Computed values

SrMg2Sn2 (space group P4/nmm), neutral magnesium vacancy (4-fold site), 30-atom simulation cell, with respect to the elemental phases; DFT (r2SCAN); defect formation enthalpy ΔH_f 1.74 eV
InAu2Sb (space group Pm), neutral antimony vacancy, 32-atom simulation cell, with respect to the elemental phases; DFT (r2SCAN); defect formation enthalpy ΔH_f 0.79 eV